Simulation summary

[PET-OMAD-S (machine-learned potential)] MoTaW₂Zr₂ (Amm2): Hill shear modulus = 48.64 GPa, aggregate Young's modulus Y (VRH) = 133.3 GPa, Hill-averaged Poisson ratio = 0.371, aggregate compressional wave velocity VP = 4.253 km s⁻¹, S-wave velocity of the polycrystalline material = 1.928 km s⁻¹, Debye characteristic temperature from elastic data = 249.3 K
[SevenNet-l3i5 (machine-learned potential)] C₃MoNTi₃ (Amm2): Hill shear modulus = 144.0 GPa, aggregate Young's modulus Y (VRH) = 362.8 GPa, Hill-averaged Poisson ratio = 0.260, aggregate compressional wave velocity VP = 8.634 km s⁻¹, S-wave velocity of the polycrystalline material = 4.920 km s⁻¹, Debye characteristic temperature from elastic data = 753.1 K
[PET-OMAD-S (machine-learned potential)] Ru₃Ti₂Zr (P4/mmm): Hill shear modulus = 88.18 GPa, aggregate Young's modulus Y (VRH) = 230.2 GPa, single-crystal elastic constant C11 = 360.8 GPa, single-crystal elastic constant C12 = 99.68 GPa, single-crystal elastic constant C13 = 121.7 GPa, single-crystal elastic constant C33 = 363.9 GPa
[DFT-PBEsol] Br₂CaCs₂I₂ (I4/mmm): Hill shear modulus = 6.27 GPa, aggregate Young's modulus Y (VRH) = 16.47 GPa, single-crystal elastic constant C11 = 34.82 GPa, single-crystal elastic constant C12 = 7.53 GPa, single-crystal elastic constant C13 = 5.71 GPa, single-crystal elastic constant C33 = 26.00 GPa
[MACE-MPA-0 (machine-learned potential)] Ba₂GeO₆Sn (P2₁): Hill shear modulus = 23.62 GPa, aggregate Young's modulus Y (VRH) = 61.83 GPa, highest phonon frequency at q = 0 for the cell used in the calculation = 725.3 1/cm, enthalpy of mixing ΔH_mix from the P212121 end members BaGeO₃ and BaSnO₃ = 13.60 meV atom⁻¹, Hill-averaged Poisson ratio = 0.309, aggregate compressional wave velocity VP = 4.112 km s⁻¹
[DFT-r2SCAN] Ag₄Mg₂S₇SeSi₂ (Pm): Hill shear modulus = 16.93 GPa, aggregate Young's modulus Y (VRH) = 46.30 GPa, highest phonon frequency at q = 0 for the cell used in the calculation = 522.9 1/cm, enthalpy of mixing ΔH_mix from the Pmn21 end members MgAg₂SiSe₄ and MgAg₂SiS₄ = 5.568 meV atom⁻¹, Hill-averaged Poisson ratio = 0.368, aggregate compressional wave velocity VP = 4.519 km s⁻¹
[PET-OMAD-S (machine-learned potential)] Se₄Tl₂Zn (I4̄): Hill shear modulus = 16.95 GPa, aggregate Young's modulus Y (VRH) = 42.75 GPa, single-crystal elastic constant C11 = 39.86 GPa, single-crystal elastic constant C12 = 21.34 GPa, single-crystal elastic constant C13 = 24.88 GPa, single-crystal elastic constant C33 = 49.72 GPa
[PET-OMAD-S (machine-learned potential)] AgAl₃ (Pmmm): Hill shear modulus = 28.54 GPa, aggregate Young's modulus Y (VRH) = 77.35 GPa, Hill-averaged Poisson ratio = 0.355, aggregate compressional wave velocity VP = 5.131 km s⁻¹, S-wave velocity of the polycrystalline material = 2.433 km s⁻¹, Debye characteristic temperature from elastic data = 321.7 K
[PET-OMat-S (machine-learned potential)] Ir₂MoZn (P4/mmm): Hill shear modulus = 118.1 GPa, aggregate Young's modulus Y (VRH) = 303.5 GPa, single-crystal elastic constant C11 = 430.9 GPa, single-crystal elastic constant C12 = 129.4 GPa, single-crystal elastic constant C13 = 175.8 GPa, single-crystal elastic constant C33 = 309.8 GPa
[DFT-PBEsol] CuLiMg₂O₈V₂ (Amm2): Hill shear modulus = 53.75 GPa, aggregate Young's modulus Y (VRH) = 139.6 GPa, highest phonon frequency at q = 0 for the cell used in the calculation = 880.0 1/cm, enthalpy of mixing ΔH_mix from the Cmcm end members MgCuVO₄ and MgLiVO₄ = 0.665 meV atom⁻¹, Hill-averaged Poisson ratio = 0.298, aggregate compressional wave velocity VP = 6.983 km s⁻¹
[PET-MAD-S 1.6 (machine-learned potential)] NbTa3 (P42/mmc): Hill shear modulus = 70.88 GPa, aggregate Young's modulus Y (VRH) = 184.5 GPa, single-crystal elastic constant C11 = 261.4 GPa, single-crystal elastic constant C12 = 77.40 GPa, single-crystal elastic constant C13 = 110.0 GPa, single-crystal elastic constant C33 = 284.2 GPa
[DFT-PBEsol] Pb3GeO8 (R-3): Hill shear modulus = 69.23 GPa, aggregate Young's modulus Y (VRH) = 182.6 GPa, highest phonon frequency at q = 0 for the cell used in the calculation = 622.5 1/cm, Hill-averaged Poisson ratio = 0.319, aggregate compressional wave velocity VP = 5.191 km s⁻¹, S-wave velocity of the polycrystalline material = 2.678 km s⁻¹
[DFT-PBEsol] Ga₂S₂Se (Imm2): Hill shear modulus = 22.67 GPa, aggregate Young's modulus Y (VRH) = 55.89 GPa, Hill-averaged Poisson ratio = 0.233, aggregate compressional wave velocity VP = 3.918 km s⁻¹, S-wave velocity of the polycrystalline material = 2.313 km s⁻¹
[MACE-MPA-0 (machine-learned potential)] ordered InP₀.₅Sb₀.₅ (I4̄2d): Hill shear modulus = 19.38 GPa, aggregate Young's modulus Y (VRH) = 51.34 GPa, single-crystal elastic constant C11 = 64.02 GPa, single-crystal elastic constant C12 = 41.29 GPa, single-crystal elastic constant C13 = 40.99 GPa, single-crystal elastic constant C33 = 63.96 GPa
[MACE-MPA-0 (machine-learned potential)] AgCuSe₄Y₂ (Cm): Hill shear modulus = 19.35 GPa, aggregate Young's modulus Y (VRH) = 50.05 GPa, highest phonon frequency at q = 0 for the cell used in the calculation = 198.1 1/cm, enthalpy of mixing ΔH_mix from the C2/m end members YCuSe₂ and YAgSe₂ = 22.39 meV atom⁻¹, Hill-averaged Poisson ratio = 0.293, aggregate compressional wave velocity VP = 3.481 km s⁻¹
[PET-OMat-S (machine-learned potential)] BeHg₄Te₅ (I4̄): Hill shear modulus = 16.29 GPa, aggregate Young's modulus Y (VRH) = 42.46 GPa, single-crystal elastic constant C11 = 53.27 GPa, single-crystal elastic constant C12 = 24.21 GPa, single-crystal elastic constant C13 = 29.68 GPa, single-crystal elastic constant C33 = 50.29 GPa
[PET-OMAD-S (machine-learned potential)] HfPt₂V (Imma): Hill shear modulus = 65.37 GPa, aggregate Young's modulus Y (VRH) = 175.9 GPa, highest phonon frequency at q = 0 for the cell used in the calculation = 248.4 1/cm, Hill-averaged Poisson ratio = 0.346, aggregate compressional wave velocity VP = 4.157 km s⁻¹, S-wave velocity of the polycrystalline material = 2.018 km s⁻¹
[MACE-MPA-0 (machine-learned potential)] Ge₄NiPd₂ (R3̄m): Hill shear modulus = 31.78 GPa, aggregate Young's modulus Y (VRH) = 86.63 GPa, single-crystal elastic constant C11 = 127.4 GPa, single-crystal elastic constant C12 = 88.36 GPa, single-crystal elastic constant C13 = 84.52 GPa, single-crystal elastic constant C33 = 191.2 GPa
[MACE-MPA-0 (machine-learned potential)] Ni₃Si₂Zn (P6/mmm): Hill shear modulus = 84.40 GPa, aggregate Young's modulus Y (VRH) = 213.8 GPa, single-crystal elastic constant C11 = 252.4 GPa, single-crystal elastic constant C12 = 86.81 GPa, single-crystal elastic constant C13 = 85.49 GPa, single-crystal elastic constant C33 = 374.1 GPa
[DFT-PBEsol] O₆PbSW (P3): Hill shear modulus = 22.66 GPa, aggregate Young's modulus Y (VRH) = 57.97 GPa, single-crystal elastic constant C11 = 91.79 GPa, single-crystal elastic constant C12 = 39.87 GPa, single-crystal elastic constant C13 = 29.40 GPa
[PET-OMat-S (machine-learned potential)] BaP₂Pd₂Sr (P3̄m1): Hill shear modulus = 26.31 GPa, aggregate Young's modulus Y (VRH) = 69.95 GPa, single-crystal elastic constant C11 = 121.8 GPa, single-crystal elastic constant C12 = 79.40 GPa, single-crystal elastic constant C13 = 33.93 GPa, single-crystal elastic constant C33 = 96.28 GPa
[PET-MAD-S 1.6+D3(BJ) (machine-learned potential)] Rb2AgAuS2 (P-6m2): Hill shear modulus = 20.24 GPa, aggregate Young's modulus Y (VRH) = 51.93 GPa, single-crystal elastic constant C11 = 85.75 GPa, single-crystal elastic constant C12 = 43.22 GPa, single-crystal elastic constant C13 = 19.65 GPa, single-crystal elastic constant C33 = 47.97 GPa
[DFT (LDA)] AsGeNa (R3m): Hill shear modulus = 24.20 GPa, aggregate Young's modulus Y (VRH) = 60.36 GPa, single-crystal elastic constant C11 = 95.44 GPa, single-crystal elastic constant C12 = 22.10 GPa, single-crystal elastic constant C13 = 19.32 GPa
[PET-OMat-S (machine-learned potential)] Br₅ClPb₂Sr (Cm): Hill shear modulus = 6.27 GPa, aggregate Young's modulus Y (VRH) = 16.12 GPa, Hill-averaged Poisson ratio = 0.285, aggregate compressional wave velocity VP = 2.101 km s⁻¹, S-wave velocity of the polycrystalline material = 1.153 km s⁻¹, Debye characteristic temperature from elastic data = 115.2 K
[PET-OMat-S (machine-learned potential)] Zr2SnN (R3m): Hill shear modulus = 69.01 GPa, aggregate Young's modulus Y (VRH) = 177.4 GPa, single-crystal elastic constant C11 = 213.4 GPa, single-crystal elastic constant C12 = 95.03 GPa, single-crystal elastic constant C13 = 95.96 GPa, single-crystal elastic constant C33 = 242.5 GPa
[PET-MAD-S 1.6 (machine-learned potential)] CsYTe2 (P63/mmc): Hill shear modulus = 17.70 GPa, aggregate Young's modulus Y (VRH) = 44.01 GPa, single-crystal elastic constant C11 = 49.32 GPa, single-crystal elastic constant C12 = 15.78 GPa, single-crystal elastic constant C13 = 18.29 GPa, single-crystal elastic constant C33 = 54.23 GPa
[DFT-PBEsol] ordered Mg₀.₄Hg₀.₆Te (I4̄m2): Hill shear modulus = 12.81 GPa, aggregate Young's modulus Y (VRH) = 34.65 GPa, single-crystal elastic constant C11 = 61.94 GPa, single-crystal elastic constant C12 = 23.36 GPa, single-crystal elastic constant C13 = 33.75 GPa
[rVV10] AsCoS₄ (C2/m): Hill shear modulus = 29.83 GPa, aggregate Young's modulus Y (VRH) = 74.08 GPa, Hill-averaged Poisson ratio = 0.242
[PET-MAD-S 1.6 (machine-learned potential)] Br₆GeScTl (P312): Hill shear modulus = 5.40 GPa, aggregate Young's modulus Y (VRH) = 14.44 GPa, single-crystal elastic constant C11 = 29.65 GPa, single-crystal elastic constant C12 = 16.24 GPa, single-crystal elastic constant C13 = 11.58 GPa, single-crystal elastic constant C33 = 13.14 GPa
[SevenNet-0 (machine-learned potential)] InO₄Sr₂ (I4/mmm): Hill shear modulus = 43.18 GPa, aggregate Young's modulus Y (VRH) = 113.6 GPa, single-crystal elastic constant C11 = 169.9 GPa, single-crystal elastic constant C12 = 56.61 GPa, single-crystal elastic constant C13 = 68.41 GPa, single-crystal elastic constant C33 = 205.2 GPa
[DFT-PBEsol] ordered Al₀.₅Ga₁.₅S₃ (P1): Hill shear modulus = 24.38 GPa, aggregate Young's modulus Y (VRH) = 59.14 GPa, highest phonon frequency at q = 0 for the cell used in the calculation = 485.9 1/cm, enthalpy of mixing ΔH_mix from the Cc end members Ga₂S₃ and Al₂S₃ = 2.046 meV atom⁻¹, Hill-averaged Poisson ratio = 0.213, aggregate compressional wave velocity VP = 4.478 km s⁻¹
[PET-MAD-S 1.6 (machine-learned potential)] TaNbB4 (Pmmm), 1 + 1 superlattice: Hill shear modulus = 178.9 GPa, aggregate Young's modulus Y (VRH) = 421.9 GPa, Hill-averaged Poisson ratio = 0.179, aggregate compressional wave velocity VP = 6.928 km s⁻¹, S-wave velocity of the polycrystalline material = 4.332 km s⁻¹, Debye characteristic temperature from elastic data = 677.9 K